DFT results

Task: estimate the PBEsol ΔSCF on r2SCAN geometries result for the vacancy-hydrogen pair (Vac(O)–H(i)) in sinoite (Si2N2O) (charge +1, atom: N with 3 Si at 1.69 to 1.75 Å, 2.6 Å from the defect) (remark: such values missed their lab check; the H fills the vacancy).
Answer: binding-energy shift of the N 1s photoemission peak from its position in the defect-free material 0.93 eV

Q: What does r2SCAN+rVV10 give for a free-standing (100) slab of polar orthorhombic (Pca21) Hf0.5Zr0.5O2 with 6 cation layers (polar axis c, Hf and Zr in alternate planes, 1×2 cell, bare, doped with 1 La for Hf and 1 F for O per 51 Å² cell, dopants in the outermost cation layer at the face with the lower vacuum level before doping) (remark: this method missed its lab check; the doped film is only metastable)?
A: The La segregation energy with respect to the middle of the slab (negative values favour segregation) is -2.311 eV per La.

Task: estimate the r2SCAN+rVV10 result for the band of the Ru-F stretch of F bonded to Mo and Ru (mixed with the antisymmetric Mo-F stretch of F bonded to Mo and Ru; 3 modes per cell) at the reacting site after the step MoF6 → MoF5* + F* on clean Ru(0001) surface (simulation cell of 1.0 nm²) (remark: the product may have lower forms).
Answer: ⟨d⟩ of the stretching bonds 2.174 Å, Cartesian force constant of the bonded pair projected onto the bond axis 3.4 eV/Å² and share of the assigned vibration in the band 47 %

Q: What does ωB97M-V//ωB97X-D3(BJ) give for the gas-phase reaction Hf(CH3)2Cp2 + HOSiH2OSiH2OH → Hf(OSiH2OSiH2OH)(CH3)Cp2 + CH4 (path: direct proton transfer from the second OH; second reactant: a molecular model of a pair of neighbouring silanols; surface modeled: silica)?
A: The Eckart tunnelling correction κ for the highest-energy TS at 100 °C is 1.2, the Eckart tunnelling correction κ for the highest-energy TS at 200 °C is 1.1, the Eckart tunnelling correction κ for the highest-energy TS at 300 °C is 1.1 and the Eckart tunnelling correction κ for the highest-energy TS at 400 °C is 1.